Calculated properties

## monoclinic rubidium tantalate
r2SCAN+rVV10 results
density: 6.36 g/cm3
ΔE vs. competing phases: 11 meV per atom
cohesive energy of the solid: 6.43 eV/atom

## RbHgScSe$_{3}$ (space group #63), gap: own, wavelength: 2000, thickness: 500
r2SCAN+rVV10 with independent particles and r2SCAN+rVV10's gap, at 2000 nm results
n at 2000 nm (for ħω < direct E$_{g}$): 2.73
Δn at 2000 nm (for hν < direct E$_{g}$): 0.414

## LuAc$_{2}$AlO$_{6}$ (space group #225)
r²SCAN results
high-frequency relative permittivity: 4.41
min. optical phonon freq. (Γ point): -176 1/cm
highest optical phonon frequency for q → 0 including the nonanalytic term: 776 1/cm

## skutterudite Co$_{2}$Ge$_{3}$Se$_{3}$, element: Ge
r2SCAN+rVV10, harmonic results
r2SCAN+vdW rms vibrational amplitude of Ge per Cartesian direction at 298 K: 0.073 angstrom

## KZnGaCl$_{4}$ (space group #62)
r²SCAN results
magnetization M: 0.00 μB/atom

## CdSb$_{7}$As (space group #156)
r2SCAN+rVV10, for the best-conducting or the mean polarisation results
energy of the lowest-lying plasmon mode for the most conducting or the mean polarization: 15.77 eV

## Cd$_{5}$Zr$_{2}$S$_{4}$Cl$_{10}$ (space group #3)
a calculation of effective masses (r2SCAN on HSE06+D3's structure, without spin-orbit coupling) results
energy separation to the next band at the valence band maximum: 0.08 eV
closest approach in energy of the next band to the lowest conduction band in the vicinity of the CBM: 0.50 eV
smallest separation ΔE$_{min}$ to the next band for near-edge hole states: 0.00 eV
energy separation between the CBM and the opposite-spin conduction band edge: 0.00 eV
depth of the highest opposite-spin valence state below the valence band maximum: 0.00 eV

## 3R-copper aluminum oxide, temperature: 300, grain: 20
r²SCAN results
highest principal lattice thermal conductivity (LTC) at 300 K from an r2SCAN phonon BTE calculation: 75.89 W/m·K
smallest eigenvalue of the κ$_{L}$ tensor at 300 K (r2SCAN-BTE): 56.37 W/m·K
lattice thermal conductivity anisotropy ratio κ$_{max}$/κ$_{min}$ at 300 K (BTE, r2SCAN): 1.35
directionally averaged lattice thermal conductivity κ$_{l}$ at 300 K for a monoisotopic composition (Peierls–Boltzmann equation, r2SCAN): 63.83 W/m·K
mean phonon Γ/ω at 300 K (r2SCAN BTE): 2.0 %
relative coherence contribution to the lattice thermal conductivity at 300 K (BTE, r2SCAN): 0.0 %